First-principles data

| Formula | System | Theory | Remark | Result |
|---|---|---|---|---|
| amorphous HfO$_{2}$ with 6.7 OH/nm² | reaction O-H* + Hf(NMe2)4 → O-Hf(NMe2)3* + HNMe2 (Hf(NMe2)4 = tetrakis(dimethylamido)hafnium) at a full inhibitor layer of butylphosphonic acid (bound by BuPO3H2 + OH* → PC4H10O3* + H2O; 3.3 per nm²), less one molecule per cell,, 1.19 nm² cell, gas at 10 Pa | transition-state theory on optB88-vdW//r²SCAN+rVV10 | not checked against measurements; one patch of a glass that a learned potential made; with estimated vibrations | Arrhenius activation energy of the reaction from the adsorbed state (250 °C) 0.17 eV; log10 of the rate constant of the reaction from the adsorbed state in s⁻¹ (250 °C) 6.9; log10 of the reaction probability per collision (250 °C) -0.3 |
| bare (0001) face of ruthenium | reaction Ru(EtCp)(dmpd) → C14H19Ru* + H* (by C-H scission; Ru(EtCp)(dmpd) = (2,4-dimethylpentadienyl)(ethylcyclopentadienyl)ruthenium) at a full inhibitor layer of butanal (bound by butanal → C4H7O* + ½ H2; 3.8 per nm²), 1.57 nm² cell, gas at 10 Pa | transition-state theory on r²SCAN+rVV10 | not checked against measurements; with estimated vibrations | Arrhenius activation energy of the reaction from the adsorbed state (250 °C) 1.13 eV; log10 of the prefactor of the reaction from the adsorbed state in s⁻¹ (250 °C) 14.0; log10 of the rate constant of the reaction from the adsorbed state in s⁻¹ (250 °C) 3.1; log10 of the reverse rate constant in s⁻¹ (250 °C) 10.6; log10 of the reaction probability per collision (250 °C) -9.8 |
| bare (110) face of molybdenum | reaction Ru(EtCp)2 → C14H17Ru* + H* (by C-H scission; Ru(EtCp)2 = bis(ethylcyclopentadienyl)ruthenium) at a full inhibitor layer of bis(dimethylamino)dimethylsilane (bound by SiMe2(NMe2)2 → SiC6H17N2* + ½ H2; 2.0 per nm²), 1.54 nm² cell, gas at 10 Pa | transition-state theory on rev-vdW-DF2//r²SCAN+rVV10 | not checked against measurements; an unconfirmed saddle; the inhibitors move aside, over an unknown barrier; with estimated vibrations | Arrhenius activation energy of the reaction from the adsorbed state (250 °C) 0.80 eV; log10 of the rate constant of the reaction from the adsorbed state in s⁻¹ (250 °C) 5.2; log10 of the reverse rate constant in s⁻¹ (250 °C) 2.1; log10 of the reaction probability per collision (250 °C) -7.6 |
| amorphous Al$_{2}$O$_{3}$ with 7.2 OH/nm² | reaction [C2H3O2]* + WCl5 → Cl* + [C2H3O2]WCl4* at a full inhibitor layer of acetic acid (bound by AcOH + OH* → C2H3O2* + H2O; 5.4 per nm²), less one molecule per cell,, 1.11 nm² cell, gas at 10 Pa | transition-state theory on rev-vdW-DF2//r²SCAN+rVV10 | not checked against measurements; from a constrained structure, not a true saddle; one patch of a glass that a learned potential made; the reference layer relaxed to a lower form; the slab has a lower form; with estimated vibrations | Arrhenius activation energy of the reaction from the adsorbed state (400 °C) 1.85 eV; log10 of the rate constant of the reaction from the adsorbed state in s⁻¹ (400 °C) -0.6; log10 of the reverse rate constant in s⁻¹ (400 °C) 8.1; log10 of the forward rate per site in s⁻¹, ignoring the reverse reaction (400 °C) -5.4 |
| Si(100)-(2×1) with H-Si-Si-H surface dimers (one H per dimer atom) | reaction Si-H* + Hf(NEtMe)4 → Si-Hf(NEtMe)3* + HNEtMe (Hf(NEtMe)4 = tetrakis(ethylmethylamido)hafnium), 1.18 nm² cell, gas at 10 Pa | transition-state theory on HSE06-D3(BJ)//r²SCAN+rVV10 | r2SCAN+rVV10 missed its lab check on sticking probabilities; crowded by its periodic images | Arrhenius activation energy of the reaction from the adsorbed state (250 °C) 0.55 eV; log10 of the rate constant of the reaction from the adsorbed state in s⁻¹ (250 °C) 7.5; log10 of the reaction probability per collision (250 °C) -4.0 |
| amorphous Si3N4 with 4.3 NH2 and 4.3 NH per nm² | reaction N-H* + RuCp2 → N-Ru(C5H5)* + CpH (RuCp2 = bis(cyclopentadienyl)ruthenium) at a full inhibitor layer of acetylacetone (enol) (bound by Hacac + NH2* → C5H7O2* + NH3; 3.4 per nm²), less one molecule per cell,, 1.16 nm² cell, gas at 10 Pa | transition-state theory on rev-vdW-DF2//r²SCAN+rVV10 | not checked against measurements; its edge-sharing tetrahedra may be unusually reactive; one patch of a glass that a learned potential made; the slab has a lower form; with estimated vibrations | Arrhenius activation energy of the reaction from the adsorbed state (250 °C) 3.47 eV; log10 of the rate constant of the reaction from the adsorbed state in s⁻¹ (250 °C) -21.7; log10 of the reverse rate constant in s⁻¹ (250 °C) 9.3; log10 of the reaction probability per collision (250 °C) -32.8 |
| bare TiN(100) | reaction Hf(NMe2)4 → C8H23HfN4* + H* (by C-H scission, on the surface's metal atoms; Hf(NMe2)4 = tetrakis(dimethylamido)hafnium) at a full inhibitor layer of aniline (bound by aniline → C6H6N* + ½ H2; 4.5 per nm²), 1.78 nm² cell, gas at 10 Pa | transition-state theory on optB88-vdW//r²SCAN+rVV10 | not checked against measurements; from a constrained structure, not a true saddle; its electronic state is in doubt; with estimated vibrations | Arrhenius activation energy of the reaction from the adsorbed state (250 °C) 3.30 eV; log10 of the rate constant of the reaction from the adsorbed state in s⁻¹ (250 °C) -24.0 |
| bare (110) face of tungsten | reaction Ru(EtCp)2 → C14H17Ru* + H* (by C-H scission; Ru(EtCp)2 = bis(ethylcyclopentadienyl)ruthenium) at a full inhibitor layer of aniline (bound by aniline → C6H6N* + ½ H2; 2.0 per nm²), less one molecule per cell,, 1.48 nm² cell, gas at 10 Pa | transition-state theory on optB88-vdW//r²SCAN+rVV10 | not checked against measurements; with estimated vibrations | Arrhenius activation energy of the reaction from the adsorbed state (250 °C) 0.39 eV; log10 of the rate constant of the reaction from the adsorbed state in s⁻¹ (250 °C) 9.3; log10 of the reverse rate constant in s⁻¹ (250 °C) 4.4; log10 of the reaction probability per collision (250 °C) 0.0 |
| amorphous SiO$_{2}$ with 4.1 OH/nm² | reaction O-H* + Ru(EtCp)2 → O-Ru(EtCp)* + EtCpH (Ru(EtCp)2 = bis(ethylcyclopentadienyl)ruthenium) at a full inhibitor layer of pivalic acid (bound by tBuCOOH + OH* → C5H9O2* + H2O; 2.8 per nm²), less one molecule per cell,, 1.45 nm² cell, gas at 10 Pa | transition-state theory on optB88-vdW//r²SCAN+rVV10 | not checked against measurements; an unconfirmed saddle; one patch of a glass that a learned potential made; the slab has a lower form; with estimated vibrations | Arrhenius activation energy of the reaction from the adsorbed state (250 °C) 1.97 eV; log10 of the rate constant of the reaction from the adsorbed state in s⁻¹ (250 °C) -7.9; log10 of the reverse rate constant in s⁻¹ (250 °C) 6.6; log10 of the reaction probability per collision (250 °C) -17.8 |
| amorphous TiO$_{2}$ with 4.1 OH/nm² | reaction [C4H9O3P]H* + MoCl5 → [C4H9O3P]MoCl4* + HCl at a full inhibitor layer of butylphosphonic acid (bound by BuPO3H2 + OH* → PC4H10O3* + H2O; 3.4 per nm²), 1.46 nm² cell, gas at 10 Pa | transition-state theory on rev-vdW-DF2//r²SCAN+rVV10 | not checked against measurements; from a constrained structure, not a true saddle; one patch of a glass that a learned potential made; the products lie above the transition state; with estimated vibrations | Arrhenius activation energy of the reaction from the adsorbed state (400 °C) 0.47 eV; log10 of the rate constant of the reaction from the adsorbed state in s⁻¹ (400 °C) 7.7; log10 of the reaction probability per collision (400 °C) -5.1 |
| bare (111) face of copper | reaction Ru(EtCp)2 → C14H17Ru* + H* (by C-H scission; Ru(EtCp)2 = bis(ethylcyclopentadienyl)ruthenium) at a full inhibitor layer of 2,2,6,6-tetramethyl-3,5-heptanedione (enol) (bound by Hthd → C11H19O2* + ½ H2; 1.3 per nm²), less one molecule per cell,, 1.48 nm² cell, gas at 10 Pa | transition-state theory on optB88-vdW//r²SCAN+rVV10 | not checked against measurements; an unconfirmed saddle; the inhibitors move aside, over an unknown barrier; with estimated vibrations | Arrhenius activation energy of the reaction from the adsorbed state (250 °C) 1.49 eV; log10 of the rate constant of the reaction from the adsorbed state in s⁻¹ (250 °C) -0.5; log10 of the reaction probability per collision (250 °C) -7.1 |
| clean (001) surface of C54-TiSi$_{2}$ | reaction Hf(NMe2)4 → Hf(NMe2)3* + NMe2* (Hf(NMe2)4 = tetrakis(dimethylamido)hafnium) at a full inhibitor layer of bis(dimethylamino)dimethylsilane (bound by SiMe2(NMe2)2 → SiC4H12N* + C2H6N*; 1.3 per nm²), less one molecule per cell,, 1.57 nm² cell, gas at 10 Pa | transition-state theory on rev-vdW-DF2//r²SCAN+rVV10 | not checked against measurements; the slab has a lower form; with estimated vibrations | Arrhenius activation energy of the reaction from the adsorbed state (250 °C) 0.53 eV; log10 of the rate constant of the reaction from the adsorbed state in s⁻¹ (250 °C) 8.0; log10 of the reverse rate constant in s⁻¹ (250 °C) 7.9; log10 of the forward rate per site in s⁻¹, ignoring the reverse reaction (250 °C) 4.1 |
| NH$_{2}$/OH/NH-terminated amorphous Si$_{2}$N$_{2}$O (1.7, 3.4 and 3.4 groups/nm², respectively) | reaction O-H* + HfCp(NMe2)3 → O-Hf(C5H5)(NMe2)2* + HNMe2 (HfCp(NMe2)3 = (cyclopentadienyl)tris(dimethylamido)hafnium), 1.18 nm² cell, gas at 10 Pa | transition-state theory on r²SCAN+rVV10 | this method missed its lab check on sticking probabilities; its edge-sharing tetrahedra may be unusually reactive; one patch of a glass that a learned potential made; the slab has a lower form | Arrhenius activation energy of the reaction from the adsorbed state (250 °C) 0.04 eV; log10 of the prefactor of the reaction from the adsorbed state in s⁻¹ (250 °C) 12.6; log10 of the rate constant of the reaction from the adsorbed state in s⁻¹ (250 °C) 12.1; log10 of the reverse rate constant in s⁻¹ (250 °C) 6.4; log10 of the reaction probability per collision (250 °C) 0.0 |
| amorphous WO$_{3}$, OH coverage 4.1 nm⁻² (native WOx model) | reaction O-H* + Hf(NMe2)4 → O-Hf(NMe2)3* + HNMe2 (Hf(NMe2)4 = tetrakis(dimethylamido)hafnium) at a full inhibitor layer of acetic acid (bound by AcOH + OH* → C2H3O2* + H2O; 3.4 per nm²), 1.46 nm² cell, gas at 10 Pa | transition-state theory on HSE06-D3(BJ)//r²SCAN+rVV10 | not checked against measurements; from a constrained structure, not a true saddle; its electronic state is in doubt; may be too low, as electrons probably enter the slab's coarsely sampled conduction band; one patch of a glass that a learned potential made; the true top may be higher; with estimated vibrations | Arrhenius activation energy of the reaction from the adsorbed state (250 °C) 0.81 eV; log10 of the rate constant of the reaction from the adsorbed state in s⁻¹ (250 °C) 5.7; log10 of the reverse rate constant in s⁻¹ (250 °C) 5.8; log10 of the reaction probability per collision (250 °C) -7.3 |
| wurtzite CoO(0001) with 5.7 bridging OH per nm² (a model of native cobalt oxide) | reaction O-H* + HfCl4 → O-HfCl3* + HCl at a full inhibitor layer of acetic acid (bound by AcOH + OH* → C2H3O2* + H2O; 5.7 per nm²), less one molecule per cell,, 1.40 nm² cell, gas at 10 Pa | transition-state theory on r²SCAN+rVV10 | not checked against measurements; from a constrained structure, not a true saddle; the products lie above the transition state; with estimated vibrations | Arrhenius activation energy of the reaction from the adsorbed state (250 °C) 0.81 eV; log10 of the prefactor of the reaction from the adsorbed state in s⁻¹ (250 °C) 13.1; log10 of the rate constant of the reaction from the adsorbed state in s⁻¹ (250 °C) 5.4; log10 of the reaction probability per collision (250 °C) 0.0 |
| hydroxylated ZrO$_{2}$($\bar{1}$11) in the monoclinic phase, with 4.5 bridging OH/nm² | reaction O-H* + Mo(MeCp)(CO)2(NO) → O-Mo(CO)2(NO)* + MeCpH (Mo(MeCp)(CO)2(NO) = dicarbonyl(methylcyclopentadienyl)(nitrosyl)molybdenum), 1.33 nm² cell, gas at 10 Pa | transition-state theory on r²SCAN+rVV10 | this method missed its lab check on sticking probabilities; with estimated vibrations | Arrhenius activation energy of the reaction from the adsorbed state (250 °C) 0.93 eV; log10 of the prefactor of the reaction from the adsorbed state in s⁻¹ (250 °C) 13.1; log10 of the rate constant of the reaction from the adsorbed state in s⁻¹ (250 °C) 4.2; log10 of the reverse rate constant in s⁻¹ (250 °C) 11.4; log10 of the reaction probability per collision (250 °C) -5.4 |